DFT results

Ba₃CoC₄ (space group #12) by r2SCAN meta-GGA (remark: metallic, and in good metals electrons carry most of the heat) → bulk over shear modulus 2.41, longitudinal sound speed 3.60 km/s, transverse sound speed 1.86 km/s, mean sound speed 2.08 km/s, Debye temperature 224 K, minimum lattice thermal conductivity 0.53 W/(m K)
Sr₂AuAs (space group #166) by r2SCAN+rVV10 → bulk over shear modulus 1.78, longitudinal sound speed 3.17 km/s, transverse sound speed 1.80 km/s, mean sound speed 2.00 km/s, Debye temperature 188 K, minimum lattice thermal conductivity 0.38 W/(m K)